We ran r²SCAN on PtGeS in P2$_{1}$3 and found that its crystallographic density D$_{x}$ is 9.69 g/cm³, its E$_{hull}$ (compound itself excluded from the hull) is 18 meV/atom and its cohesive energy is 4.83 eV atom⁻¹.
When ScTcC$_{2}$ in R-3m is calculated with the learned potential PET-MAD, at its own relaxed structure and not DFT's, the V$_{0}$ (MLIP-relaxed structure) is 10.82 Å³/atom, the formation energy ΔE$_{f}$ with structures relaxed and evaluated by a machine-learned interatomic potential is -0.182 eV atom⁻¹ and the MLIP energy above competing phases (MLIP-relaxed structures) is 250 meV/atom.
We ran r²SCAN on NbCuB$_{4}$ in P6/mmm and found that its crystallographic density D$_{x}$ is 6.10 g/cm³, its cohesive energy is 6.01 eV atom⁻¹ and its density of states at the Fermi energy is 0.29 per eV per atom.
We ran HSE06 on Ba$_{2}$CaO$_{2}$I$_{2}$ in I4/mmm and found that its calculated min. direct gap is 4.49 eV.